First-principles data

At the r²SCAN level, PdCuGe24Si32P6 in P1, #1 shows a modulus of elasticity in shear of 56 GPa and a modulus of elasticity of 139 GPa.

At the r²SCAN level, CaFe2O4-type BaHo2O4 shows a ΔHf of -3.64 eV per atom.

According to r²SCAN, thorium manganese phosphide (Th2Mn12P7) in P-6, #174 has a volume of 14.6 A^3/atom.

At the HSE level, vanadium oxide (VO) in Pmmn, #59 shows a ΔHf of -2.48 eV per atom. Experimentally, VO (Fm-3m) has a formation enthalpy of -100 kcal/mol (298 K).